At the r2SCAN meta-GGA level, a Ga atom (bonded to 4 O; 3.01 Å from the defect) at an O vacancy (charge +2; the missing O was bonded to 2 Ga and 1 Zn; nearest metals Ga at 2.3 Å, Zn at 2.6 Å, Ga at 3.0 Å, Ga at 3.4 Å and Zn at 3.4 Å) in InGaZnO4 with an amorphous structure (remark: such values missed their lab check; a learned potential made the glass; the sign means little, as η is near 1) shows a quadrupole coupling C_Q of ⁷¹Ga of 15.8 MHz and a field-gradient asymmetry η of 0.93.
According to r2SCAN meta-GGA, a Ga atom (bonded to 5 O; 3.18 Å from the defect) at an O vacancy holding one H (charge -1; as H on metal; the missing O was bonded to 3 Ga; nearest metals Ga at 1.4 Å, In at 2.1 Å, Zn at 2.4 Å, Ga at 3.3 Å and Ga at 3.4 Å) in amorphous mixed oxide of indium, gallium and zinc in the atomic proportions 1:3:2 (remark: such values missed their lab check; a learned potential made the glass; metals trap two of the electrons, and in HSE06 such forms are almost never as stable as charge +1) has a quadrupole coupling C_Q of ⁷¹Ga of 20.3 MHz and a field-gradient asymmetry η of 0.59.